Calculations on hexagonal YbHgSn (#186) with r²SCAN-L yield an average volume per atom of 25.8 Å³ per atom.
With AM05, we obtain for rhombohedral Ca2BiIO6 (#146) (remark: doubtful: it relaxed to a cell whose proportions differ from the given one's by over 8%) an average volume per atom of 15.2 Å³ per atom.
With r2SCAN, we obtain for Ba2Zn (I4/mcm) an average volume per atom of 43.6 Å³ per atom.
Calculations on orthorhombic NiZnGa (#47) with PBEsol yield an average volume per atom of 14.6 Å³ per atom.